Simulation summary

formula & case & functional & remark & final-state energy with products adsorbed, relative to reactants at infinite separation [eV] & reaction energy between isolated reactants and isolated products [eV] & desorption energy E$_{des}$ of the gas-phase product [eV] \\
\hline
amorphous HfO2 with 6.7 OH per nm² & reaction Ru(tmm)(CO)3 → Ru(tmm)(CO)2* + CO (Ru(tmm)(CO)3 = tricarbonyl(trimethylenemethane)ruthenium), 1.19 nm² cell & ωB97M-V//r2SCAN+rVV10 & not checked against measurements; one patch of a glass that a learned potential made & 0.09 & 0.45 & 0.36 \\